Computed values

DFT-r2SCAN run on LaLu31O32(O2)16 (#8) finished: atomic volume = 12 Å^3/atom
DFT-r2SCAN run on MnCo7 (#229) finished: atomic volume = 11 Å^3/atom
r²SCANh run on Y7V8SbO32 (#82) finished: atomic volume = 12 Å^3/atom
DFT-HSE06 run on RbGaO2 (#61) finished: atomic volume = 16 Å^3/atom